With DFT (PBEsol), we obtain for the (001) surface of CoCu (space group P2/m) (12.1 Å film) a vacuum work function of 5.05 eV.
Calculations on Al3Ni (111) (space group Pm-3m) (11.1 Å thick) with DFT (PBEsol) yield a vacuum work function of 4.15 eV.
With DFT (PBE), we obtain for the (110) surface of AgCoAl (space group I4mm) (12.2 Å film) a vacuum work function of 4.42 eV.
With r2SCAN+D4, we obtain for the (001) surface of ZnSb2 (space group Pa-3) (16.4 Å film) a vacuum work function of 4.76 eV.
With r2SCAN meta-GGA, we obtain for the (11-20) surface of SnPb3C2Ge2 (space group P3m1) (10.3 Å film) a vacuum work function of 4.40 eV.
With optB88-vdW, we obtain for the (100) surface of CoNiCu (space group Imm2) (3.7 Å film) a vacuum work function of 4.24 eV.
Calculations on rock-salt zirconium monocarbide (001) (9.4 Å thick) with optB88-vdW yield a vacuum work function of 4.37 eV. When ZrC (Fm-3m) is measured, the work function is 3.8 eV.
Calculations on a film, in (10-10) orientation, of tantalum mononitride (TaN) (t ≈ 8 Å, outermost Ta atoms replaced with Ru) with DFT (PBEsol) yield a vacuum work function of 4.71 eV.
Calculations on the Br_Se defect in a sheet of NbSSe (x_Br = 14.3%) with DFT (PBEsol) (remark: doubtful) yield a vacuum work function of 5.85 eV.
With DFT (PBEsol), we obtain for the (110) surface of Ni2AuSn (space group Fm-3m) (4.3 Å film) a vacuum work function of 4.76 eV.
Calculations on TiMoC (100) (space group I-4m2) (8.5 Å thick) with DFT-LDA yield a vacuum work function of 4.32 eV.
With r2SCAN meta-GGA, we obtain for TiNbRu2 (110) (space group P4/mmm) (8.6 Å thick) a vacuum work function of 4.53 eV.
Calculations on the (010) surface of PtNiGe2 (space group P21/m) (3.6 Å film) with DFT (PBEsol) yield a vacuum work function of 4.94 eV.
With r2SCAN meta-GGA, we obtain for NiAuSn2 (11-20) (space group P-3m1) (6.3 Å thick) a vacuum work function of 4.37 eV.
With DFT (PBEsol), we obtain for NiCoS2 (10-10) (space group P-3m1) (8.7 Å thick) a vacuum work function of 5.33 eV.
Calculations on a 2D slab of HfNbS4 (space group P2/m) (2L) with PBE+D3(BJ) yield a vacuum work function of 5.40 eV.
Calculations on rhombohedral antimony (0001) (space group R-3m) (7.4 Å thick) with DFT (PBE) yield a vacuum work function of 4.32 eV. Experiment gives Sb (R-3m) a work function of 4.7 eV.
Calculations on HfZrAu4 (100) (space group C2/m) (17.4 Å thick) with DFT (PBE) yield a vacuum work function of 4.67 eV.
Calculations on NiAs-type titanium(II) sulfide (10-10) (8.5 Å thick) with PBE+rVV10L yield a vacuum work function of 3.97 eV.
Calculations on HfZrTiN3 (010) (space group Imm2) (4.5 Å thick) with DFT (PBEsol) yield a vacuum work function of 2.81 eV.
Calculations on NbReGe4 (100) (space group C2/m) (4.1 Å thick) with DFT (PBEsol) yield a vacuum work function of 4.51 eV.
With PBE+D3, we obtain for the (0001) surface of dhcp Al (space group P63/mmc) (16.2 Å film) a vacuum work function of 4.10 eV. Experiment gives Al (fcc, Fm-3m) a work function of 4.08 eV.
Calculations on a 2D slab of tantalum ditelluride (TaTe2) (space group R-3m) (2L) with PBE+D3(BJ) yield a vacuum work function of 4.44 eV.
Calculations on a (11-20)-oriented surface of potassium chromium disulfide (KCrS2) (space group R-3m) (5.4 Å thick) with DFT (PBEsol) yield a vacuum work function of 3.17 eV.